Simulation summary

Compound	Symmetry	Case	Theory	Remark	Result
tetragonal barium magnesium disilicate	-	antisite Si on the Mg sublattice, growth conditions most conducive to defect formation	r²SCAN with HSE06 band edges	further charges may be stable	defect formation energy ΔHD,q (q = +2, EF = EV) -6.80 eV; defect formation energy ΔHD,q (q = +1, EF = EV) -1.87 eV; defect formation energy ΔHD,q (q = 0, EF = EV) 2.62 eV
anti-Ruddlesden-Popper Ca₄Sb₂O	-	C replacing Sb, growth conditions most conducive to defect formation	r²SCAN+rVV10 with HSE06 band edges	-	defect formation energy ΔHD,q (q = +1, EF = EV) 2.78 eV; defect formation energy ΔHD,q (q = 0, EF = EV) 2.79 eV; defect formation energy ΔHD,q (q = -1, EF = EV) 3.25 eV
orthorhombic silver thiogallate	-	N replacing S, at (0.06, 0.61, 0.65) on Wyckoff site 4a, growth optimized to form this defect	r²SCAN with HSE06 band edges	-	defect formation energy ΔHD,q (q = +2, EF = EV) 3.10 eV; defect formation energy ΔHD,q (q = +1, EF = EV) 3.36 eV; defect formation energy ΔHD,q (q = 0, EF = EV) 2.79 eV; defect formation energy ΔHD,q (q = -1, EF = EV) 3.59 eV
rhombohedral yttrium oxyfluoride	R3̄m	O vacancy, growth conditions most conducive to defect formation	r²SCAN with HSE06 band edges	further charges may be stable	defect formation energy ΔHD,q (q = +2, EF = EV) -8.47 eV; defect formation energy ΔHD,q (q = +1, EF = EV) -4.09 eV; defect formation energy ΔHD,q (q = 0, EF = EV) 0.70 eV; defect formation energy ΔHD,q (q = -1, EF = EV) 6.66 eV; defect formation energy ΔHD,q (q = -2, EF = EV) 12.89 eV
BiGaTeO₆	P312	Mg replacing Ga, growth conditions most conducive to defect formation	r²SCAN with HSE06 band edges	-	defect formation energy ΔHD,q (q = 0, EF = EV) 1.52 eV; defect formation energy ΔHD,q (q = -1, EF = EV) 1.54 eV
CdIn₄P₄Se	R3m	N replacing Se, growth conditions most conducive to defect formation	r²SCAN+rVV10 with HSE06 band edges	-	defect formation energy ΔHD,q (q = 0, EF = EV) 2.70 eV; defect formation energy ΔHD,q (q = -1, EF = EV) 2.76 eV
SrMgGe	Pnma	Al on Mg's site, in the growth that favours it most	r²SCAN with HSE06 band edges	further charges may be stable	defect formation energy ΔHD,q (q = +1, EF = EV) 0.12 eV; defect formation energy ΔHD,q (q = 0, EF = EV) 0.51 eV
Cd2Sn2AsP3	C2	interstitial H, in the growth that favours it most	r²SCAN+rVV10 with HSE06 band edges	-	defect formation energy ΔHD,q (q = +1, EF = EV) 0.69 eV; defect formation energy ΔHD,q (q = 0, EF = EV) 1.65 eV; defect formation energy ΔHD,q (q = -1, EF = EV) 2.83 eV
BaPdTe	I4₁md	Pd vacancy, growth conditions most conducive to defect formation	r²SCAN+rVV10 with HSE06 band edges	further charges may be stable	defect formation energy ΔHD,q (q = 0, EF = EV) 0.01 eV
CdInSbTe	R3m	Li replacing Cd, growth conditions most conducive to defect formation	r²SCAN+rVV10 with HSE06 band edges	-	defect formation energy ΔHD,q (q = 0, EF = EV) 0.84 eV; defect formation energy ΔHD,q (q = -1, EF = EV) 0.87 eV
B-tantala	C2/c	S replacing O, 8f site at (0.11, 0.45, 0.97), most favorable growth conditions for the defect	r²SCAN with HSE06 band edges	further charges may be stable	defect formation energy ΔHD,q (q = +4, EF = EV) -7.85 eV; defect formation energy ΔHD,q (q = +3, EF = EV) -4.74 eV; defect formation energy ΔHD,q (q = +2, EF = EV) -2.97 eV; defect formation energy ΔHD,q (q = +1, EF = EV) -0.34 eV; defect formation energy ΔHD,q (q = 0, EF = EV) 1.90 eV; defect formation energy ΔHD,q (q = -1, EF = EV) 6.59 eV
InAlTe₃	Cc	Mg replacing Al, growth conditions most conducive to defect formation	r²SCAN+rVV10 with HSE06 band edges	-	defect formation energy ΔHD,q (q = 0, EF = EV) 1.03 eV; defect formation energy ΔHD,q (q = -1, EF = EV) 1.11 eV
bixbyite yttria	-	H replacing O, growth conditions most conducive to defect formation	r²SCAN with HSE06 band edges	-	defect formation energy ΔHD,q (q = +1, EF = EV) -3.98 eV; defect formation energy ΔHD,q (q = -1, EF = EV) 5.81 eV; defect formation energy ΔHD,q (q = -2, EF = EV) 11.54 eV; defect formation energy ΔHD,q (q = -3, EF = EV) 17.61 eV
ordered AgGa₀.₅Al₀.₅S₂	I4̄	antisite Al on the Ga sublattice, growth conditions most conducive to defect formation	r²SCAN with HSE06 band edges	-	defect formation energy ΔHD,q (q = 0, EF = EV) -0.03 eV
pyrite-type SiN₂	-	O replacing N, chemical potentials set by the host's decomposition products	r²SCAN with HSE06 band edges	-	defect formation energy ΔHD,q (q = +1, EF = EV) 0.53 eV; defect formation energy ΔHD,q (q = 0, EF = EV) 2.26 eV; defect formation energy ΔHD,q (q = -1, EF = EV) 4.84 eV
Y(BH4)3	Fm-3c	interstitial Li, in equilibrium with the phases into which the crystal would decompose	r²SCAN with HSE06 band edges	-	defect formation energy ΔHD,q (q = +1, EF = EV) -2.81 eV; defect formation energy ΔHD,q (q = 0, EF = EV) 2.46 eV; defect formation energy ΔHD,q (q = -1, EF = EV) 9.18 eV
SbSe₂	C2/m	F replacing Se, most favourable growth environment for this defect, position 4i, (x, y, z) = (0.35, 0, 0.4)	r²SCAN+rVV10 with HSE06 band edges	-	defect formation energy ΔHD,q (q = +1, EF = EV) 0.06 eV; defect formation energy ΔHD,q (q = -1, EF = EV) 2.18 eV
MgSO4	Pnma	Al on Mg's site, in the growth that favours it most	r²SCAN with HSE06 band edges	further charges may be stable	defect formation energy ΔHD,q (q = +1, EF = EV) -2.23 eV
CaAl₄S₇	Pmn2₁	S vacancy, 4b site (0.12, 0.31, 0.31), under growth conditions most favorable to the defect	r²SCAN with HSE06 band edges	further charges may be stable	defect formation energy ΔHD,q (q = +2, EF = EV) -2.16 eV; defect formation energy ΔHD,q (q = +1, EF = EV) -0.15 eV; defect formation energy ΔHD,q (q = 0, EF = EV) 1.16 eV; defect formation energy ΔHD,q (q = -1, EF = EV) 5.14 eV; defect formation energy ΔHD,q (q = -2, EF = EV) 9.18 eV
BiInTeS₂	P2₁/m	Sn replacing In, growth conditions most conducive to defect formation	r²SCAN+rVV10 with HSE06 band edges	-	defect formation energy ΔHD,q (q = +1, EF = EV) -0.79 eV
BaGeTeO₆	P312	N replacing O, growth conditions most conducive to defect formation	r²SCAN with HSE06 band edges	-	defect formation energy ΔHD,q (q = +1, EF = EV) 2.85 eV; defect formation energy ΔHD,q (q = 0, EF = EV) 4.25 eV; defect formation energy ΔHD,q (q = -1, EF = EV) 7.23 eV
Bi12TiO20	I23	Bi on Ti's site, in the growth that favours it most	r²SCAN with HSE06 band edges	further charges may be stable	defect formation energy ΔHD,q (q = +1, EF = EV) -0.27 eV; defect formation energy ΔHD,q (q = -1, EF = EV) 2.51 eV
high-temperature clinoenstatite (MgSiO3)	C2/c	Co on Mg's site, site 4e at 0 0.1 0.25, in the growth that favours it most	r²SCAN with HSE06 band edges	further charges may be stable	defect formation energy ΔHD,q (q = +2, EF = EV) -1.54 eV; defect formation energy ΔHD,q (q = +1, EF = EV) -1.48 eV; defect formation energy ΔHD,q (q = 0, EF = EV) 0.48 eV; defect formation energy ΔHD,q (q = -1, EF = EV) 6.15 eV
SrAgAsO₄	Cmcm	Li replacing Sr, chemical potentials set by the host's decomposition products	r²SCAN with HSE06 band edges	further charges may be stable	defect formation energy ΔHD,q (q = 0, EF = EV) 0.78 eV; defect formation energy ΔHD,q (q = -1, EF = EV) 2.09 eV